First-principles data

## SnPtS2Se2 in Pm
SG4 results
electron band mass: 0.53 mₑ

## Y3Sc2GaN6 in Pmm2
MVS results
remark: doubtful
electron band mass: 0.26 mₑ

## tetragonal BaWO4
GGA-PBEsol results
remark: doubtful
electron band mass: 1.60 mₑ

## ordered BeAl0.5Ga0.5SiAs3 in P1
r²SCAN results
electron band mass: 0.38 mₑ